| Formula | Space group | Case | Theory | Remark | Mean outward displacement of first-shell atoms from the defect site [Å] | Largest displacement of a host atom [Å] |
|---|---|---|---|---|---|---|
| Mg2La | P63/mmc | neutral Mg vacancy (site 1 of 2), 36-atom cell | r²SCAN | - | -0.020 | 0.082 |
| KNaSmNbO5 | P4/nmm | neutral samarium monovacancy, 36-atom cell | GGA-PBEsol | - | 0.308 | 0.310 |
| LiTlZnSe2 | C2/m | neutral thallium antisite on the zinc site, 30-atom cell | r²SCAN | - | 0.260 | 0.586 |
| V2MnCo9 | P4/mmm | neutral cobalt antisite on the manganese site, 48-atom cell | r²SCAN | doubtful | -0.048 | 0.052 |
| 6H-BaFeO3 | P63/mmc | neutral Ba vacancy (site 1 of 2), 30-atom cell | r²SCAN | - | 0.016 | 0.197 |
| Ag15In4Sb | P4/mmm | neutral silver monovacancy (site 4 of 6), 40-atom cell | r²SCAN | - | -0.019 | 0.046 |
| TiPd6Bi | P4/mmm | neutral Pd vacancy (next to 2 Bi, 8 Pd and 2 Ti), 32-atom cell | r²SCAN | - | -0.044 | 0.140 |
| Mo2S3Te | Pmm2 | neutral Mo vacancy (site 4 of 4), 24-atom cell | r²SCAN+rVV10 | - | 0.035 | 0.088 |
| BaIr2O6 | P-31m | neutral iridium monovacancy, 27-atom cell | r²SCAN | - | 0.346 | 0.440 |
| In4GaP4As | I-4m2 | neutral As-on-In antisite (next to 4 P), 30-atom cell | r²SCAN | - | -0.004 | 0.017 |
| TaTi4C5 | I4/m | neutral C vacancy (next to 1 Ta and 5 Ti), 30-atom cell | r²SCAN | - | 0.103 | 0.119 |
| In5Al3P3As5 | Pm | neutral As-on-P antisite (next to 3 Al and 1 In), 32-atom cell | HSE06 | - | 0.054 | 0.072 |
| half-Heusler MgPtSn | - | neutral platinum monovacancy, 24-atom cell | r²SCAN | - | 0.007 | 0.054 |
| ordered Ba0.5Ca0.5IrN | P-4m2 | neutral iridium monovacancy, 24-atom cell | r²SCAN | - | 0.107 | 0.162 |
| ordered Cd0.75Zn0.25S0.75Te0.25 | P3m1 | neutral tellurium antisite on the sulfur site (next to 4 Cd), 32-atom cell | HSE06 | - | 0.195 | 0.257 |
| Au6Cu3Ga2 | P-1 | neutral gold antisite on the gallium site, 33-atom cell | r²SCAN | - | 0.052 | 0.365 |
| Mg2PdZn5 | I4/mmm | neutral palladium monovacancy, 32-atom cell | r²SCAN | - | 0.000 | 0.099 |
| Ag5In3 | P3m1 | neutral silver monovacancy (site 4 of 5), 32-atom cell | r²SCAN | - | -0.047 | 0.175 |
| NaH3O2 | Pbca | neutral oxygen monovacancy (3-fold site), 48-atom cell | rVV10 | - | -0.606 | 0.696 |
| Sr2InSbO6 | C2/m | neutral strontium monovacancy, 30-atom cell | r²SCAN | - | 0.217 | 0.251 |
| ordered PbS0.2Se0.4Te0.4 | Immm | neutral selenium antisite on the lead site (next to 2 S and 4 Te), 30-atom cell | HSE06 | doubtful: a reported test of magnetic order or of stability may not show what is said of it | -0.104 | 0.405 |
| ordered Sn0.5Ge1.5SiN4 | C2/m | neutral nitrogen monovacancy (next to 1 Ge, 2 Si and 1 Sn), 28-atom cell | r²SCAN | - | 0.001 | 0.596 |
| PtPd3In4 | R-3m | neutral palladium antisite on the indium site (next to 7 Pd and 1 Pt), 32-atom cell | r²SCAN | - | 0.080 | 0.221 |
| Al7P2As5 | Cm | neutral arsenic monovacancy (site 4 of 5), 42-atom cell | r²SCAN | - | -0.247 | 0.493 |
| ordered In0.5Al0.5As0.25Sb0.75 | P-4m2 | neutral aluminum monovacancy, 32-atom cell | r²SCAN | - | -0.159 | 0.305 |
| Zr3Se2Te4 | P-3m1 | neutral zirconium monovacancy (next to 6 Se), 36-atom cell | r²SCAN+D3(BJ) | - | 0.034 | 0.128 |
| TiMo3S6Te2 | P1 | neutral S vacancy (site 5 of 6), 24-atom cell | r²SCAN+D3(BJ) | - | -0.008 | 0.089 |
| HfPd5Cu2 | C2/m | neutral hafnium monovacancy, 32-atom cell | r²SCAN | - | -0.011 | 0.053 |
| ordered In0.5Ga0.5Se | P-6m2 | neutral indium monovacancy (next to 1 In and 3 Se), 48-atom cell | r²SCAN+D3(BJ) | - | -0.785 | 1.358 |
| Mg3Y3Ag2Zn | P31m | neutral zinc antisite on the silver site, 27-atom cell | r²SCAN | - | -0.013 | 0.025 |
| Pb6S2Se3Te | P-3m1 | neutral selenium monovacancy (site 2 of 2), 36-atom cell | HSE06 | - | -0.080 | 0.083 |
| LaYSc2O6 | Pmn2_1 | neutral oxygen monovacancy (site 4 of 4), 40-atom cell | HSE06 | - | 0.042 | 0.068 |